DFT results

When Sn2CN4 (Aea2) is calculated with PBE, the me* is 0.61 m₀.
When InGaZnO4 (R3m) (+0.75% biaxial strain in the (0001) plane) is calculated with PBE, the strain energy is 1.025 meV per atom and the ⟨σ∥⟩ (tension positive) is 1.790 GPa.
When Mg2ZnO3 (P-3m1) (+2% biaxial strain in the (0001) plane) is calculated with HSE06@PBE, the computed energy gap is 5.1 eV.
When MgZn5O6 (P3m1) (-1.5% uniaxial strain along [1-100]) is calculated with PET-OMat-S+D3(BJ) (machine-learned potential), the strain energy is 1.035 meV per atom and the σ_uniaxial (tensile > 0) is -1.813 GPa.
We ran SevenNet-l3i5 (machine-learned potential) on zinc-blende tin carbide (F-43m) and found that its Voigt–Reuss–Hill shear modulus is 66.04 GPa, its Hill-averaged Young's modulus is 169.3 GPa, its C11 is 182.5 GPa, its C12 is 103.0 GPa, its C44 is 92.80 GPa and its Voigt-Reuss-Hill Poisson ratio ν_VRH is 0.282.
When CdMnTe2 (Pmmm) is calculated with PBE (remark: doubtful), the near-Fermi-level density of states (DOS, window half-width ≈ 0.4 eV) is 0.224 states/eV per atom.
We ran PET-OMat-S (machine-learned potential) on In3GaAl2Sb6 (P3m1) (-1.5% biaxial strain in the (11-20) plane) and found that its volume per atom is 33 Å³/atom.
When TaVS5 (Cmcm) (at 6 GPa) is calculated with r²SCAN, the volume per atom is 23 Å³/atom.
When SrPbTi2O6 (I4mm) (-0.75% uniaxial strain along [001]) is calculated with PBEsol, the volume per atom is 12 Å³/atom.
We ran PBE on GeSi3O8 (C2) and found that its volume per atom is 15 Å³/atom.
We ran PBEsol on AgMgHBr2 (Pmmm) and found that its volume per atom is 19 Å³/atom.
We ran GFN1-xTB (tight binding) on CoNi3Si8 (Cmmm) (+0.5% biaxial strain in the (001) plane) and found that its strain energy is 0.270 meV per atom and its ⟨σ∥⟩ (tension positive) is 0.713 GPa.
We ran PBEsol on InAl2F9 (P4/mmm) (at 6 GPa) and found that its harmonic average of the effective mass of holes over crystal directions is 2.698 m₀.
We ran PBE on Li2ClI (R-3m) (-1.2% biaxial strain in the (10-10) plane) and found that its strain energy is 0.795 meV per atom and its ⟨σ∥⟩ (tension positive) is -0.492 GPa.
We ran PBEsol on PtCoOSe (R3m) and found that its length of lattice vector a is 3.080 Å, its c lattice constant is 19.85 Å, its ρ is 10.66 g/cm³ and its ⟨dNN⟩ is 2.049 Å.
When Ag2ClBr (Amm2) is calculated with GFN1-xTB (tight binding), the volume per atom is 23 Å³/atom.